First-principles data

Calculations on In5AlN6 [Pmm2] with GFN1-xTB (tight binding) yield a lowest q = 0 optical phonon frequency ν_opt (minus sign if imaginary) of 53.46 1/cm.

With GGA-PBE, we obtain for Co3NiSi4 [P2_1] (+3% biaxial strain parallel to (100)) an energy difference ΔE with respect to the unstrained lattice of 20.23 meV/atom and a mean in-plane normal stress in the tension-positive convention of 9.474 GPa.

Calculations on In4GaAsSb4 [R-3m] (at 2 GPa) with r²SCAN (remark: doubtful) yield a D(E) averaged from about 0.2 eV below to about 0.2 eV above EF of 0.565 states/eV per atom.

Calculations on In2GaAlP4 [P-4m2] with LDA yield a hole effective mass (harmonic mean over directions) of 0.196 m_0.